orthorhombic Sc2Ni2Si (scandium nickel silicide) [Immm] was studied in r2SCAN meta-GGA, where its magnetization M equals 0.00 Bohr magnetons per atom.

Sc2OsRh [Fm-3m] was studied in DFT (PBEsol), where its magnetization M equals 0.00 Bohr magnetons per atom.

Within r2SCAN meta-GGA, tetragonal Ni2MnGa intermetallic [I4/mmm] is found to have a magnetization M of 1.19 Bohr magnetons per atom. As measured, Ni2MnGa (Fm-3m) has a saturation moment per atom of 1 μB (bulk samples).

Within r2SCAN meta-GGA, cubic WRh31 intermetallic [Pm-3m] is found to have a magnetization M of 0.00 Bohr magnetons per atom.

Within r2SCAN+U, monoclinic Mg2Ni3O8 (magnesium nickel oxide) [C2/m] is found to have a magnetization M of 0.00 Bohr magnetons per atom.

Within optB86b-vdW, orthorhombic NbTe3 (niobium telluride) [Cmcm] is found to have a magnetization M of 0.00 Bohr magnetons per atom.

Within r2SCAN+rVV10, Cd8Zn3TcTe12 [P1] is found to have a magnetization M of 0.00 Bohr magnetons per atom.

orthorhombic In2GaN3 (indium gallium nitride) [Cmc2_1] was studied in r2SCAN meta-GGA, where its magnetization M equals 0.00 Bohr magnetons per atom.

Within r2SCAN+rVV10, orthorhombic NbNi intermetallic [Pmma] (remark: the magnetic order is undecided) is found to have a magnetization M of 0.17 Bohr magnetons per atom.

Within r2SCAN+rVV10, rhombohedral Ca2Mg3Al intermetallic [R-3m] is found to have a magnetization M of 0.00 Bohr magnetons per atom.

tetragonal Sr2Cu2ZnO2S2 [I4/mmm] was studied in HSE06 hybrid DFT, where its magnetization M equals 0.00 Bohr magnetons per atom.

Within r2SCAN meta-GGA, orthorhombic LiPuBi intermetallic [Pnma] is found to have a magnetization M of 2.00 Bohr magnetons per atom.